DFT results

With r2SCAN meta-GGA, we obtain for NASICON-type KHf$_2$P$_3$O$_{12}$ a size of the Hf NMR quadrupolar coupling C$_Q$ of 351 MHz, a maximum hafnium nuclear quadrupole resonance (NQR) frequency of 75.3 MHz, an electric field gradient V$_{zz}$ at P of 0.45 ×10²¹ V/m² and an EFG asymmetry parameter η at the P site of 0.75.
With r2SCAN+U+rVV10, we obtain for CuBr2·4H2O [P21/c] an enthalpy of formation of -0.96 eV per atom. Experiment gives CuBr2(H2O)4 (phase not stated) a formation enthalpy of -317 kcal/mol (single crystal, 298 K).
With r2SCAN meta-GGA, we obtain for Ga$_3$Cu$_2$La$_2$ [#12] an Im ε$_{inter}$ at ħω = 0.5 eV of 70, an Im ε$_{inter}$ at ħω = 0.75 eV of 46, an Im ε$_{inter}$ at ħω = 1 eV of 45, an Im ε$_{inter}$ at ħω = 1.25 eV of 33, an Im ε$_{inter}$ at ħω = 1.5 eV of 26 and an Im ε$_{inter}$ at ħω = 2 eV of 21.
With r2SCAN meta-GGA, we obtain for Sn$_2$AgPtSr$_2$ [#26] a σ$_{abs}$/V for a small spherical nanoparticle in water at λ = 400–700 nm of 21 μm²/μm³ and a σ$_{abs}$/V for a small spherical nanoparticle in water at λ = 700–1350 nm of 8.4 μm²/μm³.